formula & symmetry & system & theory & remark & result \\
\hline
anatase TiO2 & I41/amd & Cu on Ti's site, charge +1, spin 2, about Cs symmetry, nucleus: O with 2 Ti at 1.91 to 1.93 Å and 1 Cu at 1.94 Å, 1.94 Å from the atom with the most spin & HSE06 & a lower, rearranged state exists & principal ¹⁷O hyperfine value (smallest in size) -10.8 MHz; principal ¹⁷O hyperfine value (middle in size) -11.7 MHz; principal ¹⁷O hyperfine value (largest in size) -26.7 MHz; core-polarization part of the isotropic ¹⁷O hyperfine coupling 4.47 MHz \\
SiCl$_{2}$N(CH$_{3}$)$_{2}$* → N(CH$_{3}$)$_{2}$* + SiCl$_{2}$* on TiSi(210) (Si-term., b < c < a) & - & - & harmonic transition-state theory on rev-vdW-DF2 & this method missed its lab check on barriers & log10 of the forward rate constant in s⁻¹ (200 °C) 6.4; log10 of the forward rate constant in s⁻¹ (300 °C) 7.7; log10 of the forward rate constant in s⁻¹ (400 °C) 8.6; log10 of the backward rate constant in s⁻¹ (300 °C, per site at unit coverages) 10.2 \\
CoCp2 adsorbed on bare Mo(110) & - & non-dissociative adsorption, θ = 0.89 nm⁻² & r2SCAN+rVV10 & partly dissociated, with a bond stretched by over 18% & net Bader charge on the adsorbate -1.81 e; work function change on adsorption -1.25 eV; magnitude of the adsorbate's Hirshfeld spin moment 0.00 μB \\
α-quartz GeO2 & P3121 & F on O's site, charge 0, spin 1/2, about C1 symmetry, nucleus: O with 2 Ge at 1.73 to 1.78 Å, 1.78 Å from the atom with the most spin & HSE06 & this charge is never the stable one & principal ¹⁷O hyperfine value (smallest in size) -72.2 MHz; principal ¹⁷O hyperfine value (middle in size) -73.0 MHz; principal ¹⁷O hyperfine value (largest in size) -114 MHz; core-polarization part of the isotropic ¹⁷O hyperfine coupling 9.61 MHz \\
bare (10$\bar{1}$0) face of hexagonal wurtzite ZnO & - & reaction Zn(acac)2* + 2 H* (on O) → Zn vacancy holding 2 H + Zn(acac)2(g) at a top Zn atom (originally bonded to 3 O), simulation cell with a 1.34 nm² cross-section parallel to the surface & ωB97M-V//r2SCAN+rVV10 & not checked against measurements; a state may be metastable; crowded by its periodic images & desorption energy of the etch product 3.30 eV \\
free-standing fluorite (Fm-3m) CeO$_{2}$(100) slab with 6 cation layers & - & 2 H$_{2}$O(ads) per side per cell, cell area 29 Å² & HSE06 on r2SCAN+rVV10 geometries & not checked against measurements & energy relative to the bulk cubic (fluorite, Fm-3m) phase and free H2O at 0 K 10.5 meV per cation \\
CH$_{3}$CH$_{2}$CH$_{2}$ on the Ni/Si-terminated (111) surface of NiSi & - & - & RPBE//rev-vdW-DF2 & the same calculation in rev-vdW-DF2 missed its lab check & formation energy (against CH4(g) and H2(g)) 1.57 eV \\
second intermediate in the aqueous cleavage of the Ga-O bond of Ga(OH)2(H2O)-OGa(OH)2(H2O) (a cluster model of Ga2O3) by NH2OH (by its O) & - & 3 further explicit waters, etchant at 1 mol/L, a path on which the metal first binds the new group; at this point: with the bond whole and a new group other than water on the metal & ωB97M-V/SMD//B3LYP-D4 & - & Ga-O Wiberg bond order (bond to the leaving group) 0.51; intrinsic atomic orbital charge on the central Ga 1.37 e; intrinsic atomic orbital charge on the leaving O -0.83 e \\
α-cristobalite SiO2(101) with 4.9 NH2 per nm² & - & reaction N-H* + ZrCl4 → N-ZrCl3* + HCl (first ligand exchange), 1.63 nm² cell & rev-vdW-DF2//r2SCAN+rVV10 & not checked against measurements; the surface is metastable, as it has a lower form & adsorption energy before reaction (negative if bound) -1.49 eV; reaction energy (from the separated reactants to the separated products) -0.14 eV; reaction energy (from the separated reactants to the adsorbed products, before desorption) -0.45 eV; desorption energy of the gaseous product 0.30 eV \\
gaseous Cu(OiPr)⁻ & - & doublet, anion of: isopropoxocopper & ωB97X-D3(BJ) & - & zero-point energy 2.622 eV \\
PH2 adsorbed on Pt(111) & - & - & rev-vdW-DF2 & this method missed its lab check & formation energy (against PH3(g) and H2(g)) -2.09 eV \\
the gas-phase dissociative ionization e⁻ + Ta(NtBu)(NEt2) → Ta(NEt2)⁺ (rearranged) + NtBu + 2 e⁻ & - & - & r2SCAN-D4//ωB97X-D3(BJ) & not checked against measurements; a ground state's spin is unsure & thermochemical threshold energy at 0 K 11.94 eV \\